formula  case  theory  remark  ΔS_rxn at 298 K and 1 bar [J/(mol K)]  ΔZPE of reaction [kJ/mol]
the gas-phase ligand exchange MoHF5 + BH3 → MoH2F4 + BH2F  -  ωB97X-D3(BJ)  a species has a lower, rearranged form  18.3  1.6
gas-phase oxidative addition of Cl₂ to PtCl₂(CO) to form PtCl₄(CO)  -  ωB97X-D3(BJ)  -  -149.4  4.2
protolytic elimination of HCl from RhCl(PF₃)₂ + H₂O₂ to form Rh(OOH)(PF₃)₂ in the gas phase  -  ωB97X-D3(BJ)  -  -26.9  -8.0
the gas-phase protolysis TaH2(CH3O)3 + H2 → TaH3(CH3O)2 + CH3OH  -  ωB97X-D3(BJ)  -  48.4  14.4
gas-phase oxidative addition of SiH₂Cl₂ to NiCl₂ to form Ni(SiH₂Cl)Cl₃  -  ωB97X-D3(BJ)  a species has a lower, rearranged form; an atom bridges the metal and another atom in the product; a species is a high-lying quintet, not what would really form  -120.2  -2.8
the gas-phase ligand exchange Al(CH3CH(CH3)O)(CH3)2 + Ga(CH3)3 → Al(CH3)3 + Ga(CH3CH(CH3)O)(CH3)2  -  ωB97X-D3(BJ)  -  -8.7  -1.1
gas-phase oxidative addition of CH₃OH to Pt(CH₂CHCH₂)₂ to form PtH(CH₂CHCH₂)₂(CH₃O)  -  ωB97X-D3(BJ)  a species has a lower, rearranged form  -163.0  1.8
silylation channel of the gas-phase MoI₄ + Si₂H₆ reaction leading to Mo(SiH₃)I₃ + SiH₃I  -  ωB97X-D3(BJ)  -  16.4  2.3
gas-phase insertion SiH(N(CH3)2)3 + GeH2 → CH3N(CH3)Si(GeH3)(N(CH3)2)N(CH3)CH3  -  ωB97X-D3(BJ)  -  -147.6  11.1
gas-phase ligand exchange Mo(N(CH3)2)4 + AlCl3 → Mo(N(CH3)2)3Cl + Al(N(CH3)2)Cl2  -  ωB97X-D3(BJ)  -  24.2  3.5
the gas-phase silylation WO2Cl2 + SiH2Cl2 → WO2(SiHCl2)Cl + HCl  -  ωB97X-D3(BJ)  -  -10.3  -6.4
gas-phase oxidative addition Pt(acac)2 + CH3CH2I → Pt(C2H5)(acac)2I  acac: acetylacetonate  ωB97X-D3(BJ)  -  -174.9  3.4
the gas-phase protolysis Ga(C2H5)3 + CH3SH → Ga(C2H5)2(CH3S) + C2H6  -  ωB97X-D3(BJ)  -  -13.0  9.8
protolytic elimination of HI from HfH₃I + H₂ to form HfH₄ in the gas phase  -  ωB97X-D3(BJ)  -  8.9  -0.3
the gas-phase ligand exchange TiH2Cl2 + AlH3 → TiH3Cl + AlH2Cl  -  ωB97X-D3(BJ)  -  8.3  -0.1
protolytic elimination of HCl from CoCl₂ + HCOOH to form Co(HCOO)Cl in the gas phase  -  ωB97X-D3(BJ)  -  -10.5  -12.0
the gas-phase reaction Hf(CH3O)(MeCp)2(CH3) + cyclo[OSiH2OSiH2OSiH2] → Hf(OSiH2OSiH2OSiH2CH3)(CH3O)(MeCp)2  second reactant: a molecular model of a siloxane ring of three Si; surface modeled: silica  ωB97X-D3(BJ)  -  -169.1  4.1
gas-phase ligand exchange between CoCl₂ and Al(C₂H₅)₃ to form Co(C₂H₅)Cl and Al(C₂H₅)₂Cl  -  ωB97X-D3(BJ)  -  25.0  -0.1
gas-phase ligand exchange between VCl₄ and SiH(CH₃)₃ to form VHCl₃ and SiCl(CH₃)₃  -  ωB97X-D3(BJ)  -  27.5  -4.2
gas-phase ligand exchange between WH₂Cl₃ and SiH₄ to form WH₃Cl₂ and SiH₃Cl  -  ωB97X-D3(BJ)  a structure keeps a stray imaginary mode  4.5  2.8
gas-phase ligand exchange MoOCl₃ + (CH₃)₂NNH₂ → MoO(CH₃N(CH₃)NH)Cl₂ + HCl  -  ωB97X-D3(BJ)  -  -49.7  -8.8
gas-phase oxidative addition IrCp + CH3OH → IrH(CH3O)Cp  -  ωB97X-D3(BJ)  -  -191.7  3.1
gas-phase protolysis Ti(N(CH3)2)3Cp + N2H4 → Ti(N(CH3)2)3(NH2NH) + CpH  -  ωB97X-D3(BJ)  -  32.1  -9.2
protolytic elimination of CH₄ from Al(CH₃)₂(NH₂) + NH₃ to form Al(CH₃)(NH₂)₂ in the gas phase  -  ωB97X-D3(BJ)  -  -5.4  0.6